Simulation summary

* intermetallic Ba2Zn7Ga (No. 115): DFT (r2SCAN) second-order elastic constant C11 88.4 GPa, second-order elastic constant C12 13.2 GPa, second-order elastic constant C13 39.2 GPa, second-order elastic constant C33 52.3 GPa, second-order elastic constant C44 24.7 GPa, second-order elastic constant C66 0.5 GPa
* scandium nickel arsenide Sc2NiAs2 (No. 186): DFT (r2SCAN) second-order elastic constant C11 212 GPa, second-order elastic constant C12 92.5 GPa, second-order elastic constant C13 62.8 GPa, second-order elastic constant C33 160 GPa, second-order elastic constant C44 70.8 GPa
* thorium phosphide Th3P4 (No. 220): DFT (r2SCAN) second-order elastic constant C11 195 GPa, second-order elastic constant C12 68.5 GPa, second-order elastic constant C44 58.3 GPa
* cobalt titanium selenide CoTi2Se4 (No. 12): DFT (r2SCAN) second-order elastic constant C46 5.5 GPa
* yttrium gold nitride Y2AuN (No. 63): DFT (r2SCAN) second-order elastic constant C44 49.5 GPa, second-order elastic constant C55 64.0 GPa, second-order elastic constant C66 14.2 GPa
* MgGaAlTeSe3 (No. 1): r²SCAN+rVV10 second-order elastic constant C45 -0.7 GPa, second-order elastic constant C46 -0.8 GPa, second-order elastic constant C56 1.2 GPa
* Y3GeO7 (No. 20): DFT (r2SCAN) second-order elastic constant C44 105 GPa, second-order elastic constant C55 107 GPa, second-order elastic constant C66 72.6 GPa
* yttrium copper sulfide YCuS2 (No. 62): DFT (r2SCAN) second-order elastic constant C11 112 GPa, second-order elastic constant C12 46.4 GPa, second-order elastic constant C13 63.3 GPa, second-order elastic constant C22 135 GPa, second-order elastic constant C23 48.4 GPa, second-order elastic constant C33 135 GPa
* Cu2O3 (Fdd2): DFT (r2SCAN) second-order elastic constant C44 92.0 GPa, second-order elastic constant C55 34.7 GPa, second-order elastic constant C66 93.5 GPa
* defect chalcopyrite HgIn2Te4: r²SCAN+rVV10 second-order elastic constant C16 0.1 GPa
* Ca2ZnIn2 (C2/m): DFT (r2SCAN) second-order elastic constant C46 1.8 GPa
* Sn4TeSe3 (Pm): r²SCAN+rVV10 second-order elastic constant C44 16.0 GPa, second-order elastic constant C55 19.2 GPa, second-order elastic constant C66 35.9 GPa, second-order elastic constant C15 0.7 GPa, second-order elastic constant C25 0.1 GPa, second-order elastic constant C35 0.2 GPa
* C5H16CdCl2O9P2 (No. 2): r²SCAN+rVV10 second-order elastic constant C45 0.0 GPa, second-order elastic constant C46 0.4 GPa, second-order elastic constant C56 -0.7 GPa
* nickel palladium germanide NiPd3Ge4 (No. 6): DFT (r2SCAN) second-order elastic constant C44 63.7 GPa, second-order elastic constant C55 89.2 GPa, second-order elastic constant C66 79.3 GPa, second-order elastic constant C15 -1.0 GPa, second-order elastic constant C25 -3.4 GPa, second-order elastic constant C35 0.2 GPa
* C10H24Mn2O14 (No. 2): r²SCAN+rVV10 second-order elastic constant C11 75.1 GPa, second-order elastic constant C12 24.0 GPa, second-order elastic constant C13 19.5 GPa, second-order elastic constant C22 72.5 GPa, second-order elastic constant C23 13.5 GPa, second-order elastic constant C33 24.9 GPa
* V3O4F2 (P-1): r²SCAN+U second-order elastic constant C44 82.6 GPa, second-order elastic constant C55 95.8 GPa, second-order elastic constant C66 106 GPa, second-order elastic constant C14 14.8 GPa, second-order elastic constant C15 -27.6 GPa, second-order elastic constant C16 14.5 GPa
* intermetallic MgPd3Ag (No. 15): DFT (r2SCAN) second-order elastic constant C46 -19.3 GPa
* intermetallic Fe2RhAl4 (No. 10): DFT (r2SCAN) second-order elastic constant C46 3.6 GPa
* intermetallic La4YCu5 (No. 123): DFT (r2SCAN) second-order elastic constant C11 89.6 GPa, second-order elastic constant C12 42.4 GPa, second-order elastic constant C13 44.2 GPa, second-order elastic constant C33 95.0 GPa, second-order elastic constant C44 22.0 GPa, second-order elastic constant C66 25.8 GPa
* W2OsB2 (Pnnm): DFT (r2SCAN) second-order elastic constant C11 564 GPa, second-order elastic constant C12 233 GPa, second-order elastic constant C13 277 GPa, second-order elastic constant C22 622 GPa, second-order elastic constant C23 263 GPa, second-order elastic constant C33 554 GPa
* cerium rhodium arsenide CeRhAs (No. 62): DFT (r2SCAN) second-order elastic constant C44 28.3 GPa, second-order elastic constant C55 31.6 GPa, second-order elastic constant C66 38.1 GPa
* rhombohedral Y2Fe17 (No. 166): DFT (r2SCAN) second-order elastic constant C11 231 GPa, second-order elastic constant C12 90.3 GPa, second-order elastic constant C13 92.2 GPa, second-order elastic constant C33 233 GPa, second-order elastic constant C44 77.5 GPa, second-order elastic constant C14 -4.2 GPa
* strontium terbium selenide SrTb2Se4 (No. 62): r²SCAN+rVV10 second-order elastic constant C11 73.4 GPa, second-order elastic constant C12 32.7 GPa, second-order elastic constant C13 34.2 GPa, second-order elastic constant C22 112 GPa, second-order elastic constant C23 41.2 GPa, second-order elastic constant C33 106 GPa
* SrMn(SeO4)2 (No. 148): r²SCAN+U second-order elastic constant C15 1.2 GPa
* intermetallic CaIrGaSn (No. 36): DFT (r2SCAN) second-order elastic constant C11 168 GPa, second-order elastic constant C12 47.5 GPa, second-order elastic constant C13 91.1 GPa, second-order elastic constant C22 103 GPa, second-order elastic constant C23 41.7 GPa, second-order elastic constant C33 112 GPa
* Zr5C4O (No. 166): DFT (r2SCAN) second-order elastic constant C11 442 GPa, second-order elastic constant C12 107 GPa, second-order elastic constant C13 119 GPa, second-order elastic constant C33 395 GPa, second-order elastic constant C44 146 GPa, second-order elastic constant C14 5.6 GPa
* intermetallic TmRhAl (No. 62): DFT (r2SCAN) second-order elastic constant C44 67.0 GPa, second-order elastic constant C55 41.9 GPa, second-order elastic constant C66 37.8 GPa
* CsYP4O12 (P21/c): DFT (r2SCAN) second-order elastic constant C11 97.8 GPa, second-order elastic constant C12 38.9 GPa, second-order elastic constant C13 34.7 GPa, second-order elastic constant C22 119 GPa, second-order elastic constant C23 51.8 GPa, second-order elastic constant C33 130 GPa
* Co6Si2B (No. 189): DFT (r2SCAN) second-order elastic constant C11 350 GPa, second-order elastic constant C12 213 GPa, second-order elastic constant C13 161 GPa, second-order elastic constant C33 313 GPa, second-order elastic constant C44 153 GPa
* Heusler ThAu2In: DFT (r2SCAN) second-order elastic constant C11 140 GPa, second-order elastic constant C12 96.1 GPa, second-order elastic constant C44 20.9 GPa
* intermetallic NbFeRuGa (No. 216): DFT (r2SCAN) second-order elastic constant C11 343 GPa, second-order elastic constant C12 132 GPa, second-order elastic constant C44 126 GPa
* barium magnesium sulfide Ba2MgS3 (No. 62): r²SCAN+rVV10 second-order elastic constant C44 23.2 GPa, second-order elastic constant C55 29.6 GPa, second-order elastic constant C66 26.7 GPa